Computed values

* tetragonal CaSrZr₂O₆ [P4/mmm]: rigid-ion Morse (force field) bulk modulus 184 GPa
* CdMg5Te6 [C2]: MACE-MPA-0 (machine-learned potential) bulk modulus 43 GPa
* monoclinic FeCo₂S₄ [C2/m]: PET-OMat-S (machine-learned potential) bulk modulus 82 GPa
* trigonal TaWCrP₃ [P3m1]: MACE-MPA-0 (machine-learned potential) bulk modulus 203 GPa
* trigonal Hg₄S₂SeTe [P3m1]: Stillinger-Weber (force field) bulk modulus 55 GPa
* trigonal Hg₃Mg₃SeTe₅ [P3m1]: PET-OMat-S (machine-learned potential) bulk modulus 35 GPa
* orthorhombic PdCoB₂ [Pmn2₁]: PET-OMat-S (machine-learned potential) bulk modulus 236 GPa
* SiGe [Imm2]: GFN1-xTB (tight binding) bulk modulus 77 GPa
* Cs2NaInF6 [Fm-3m]: MACE-MPA-0 (machine-learned potential) bulk modulus 32 GPa
* monoclinic InGa₅Al₂P₈ [Cm]: PET-MAD-S 1.6 (machine-learned potential) bulk modulus 78 GPa
* tetragonal WReO₆ [P4/mmm]: GGA-PBEsol bulk modulus 252 GPa
* tetragonal Ba₂PbSnO₆ [P4/mmm]: PW91 bulk modulus 112 GPa
* orthorhombic Cd₂GaTaAs₄ [Pmm2]: GGA-PBEsol bulk modulus 61 GPa
* cubic TiHfFe₄ [F4̄3m]: PET-OMat-S (machine-learned potential) bulk modulus 119 GPa
* monoclinic Ta₆CN₅ [P2/m]: PET-MAD-S 1.6 (machine-learned potential) bulk modulus 260 GPa
* hcp Ru: PET-OMAD-S (machine-learned potential) bulk modulus 326 GPa [lab value: bulk modulus = 327 GPa (hcp)]